Simulation summary

Task: estimate the DFT-PBE result for In₃AlB₂P₃Sb₃ (space group P31m, No. 157) (remark: doubtful: it includes the strain energy of another functional's geometry).
Answer: energy of mixing from InAlPSb and InBPSb in the P3m1 structure -13.13 meV/atom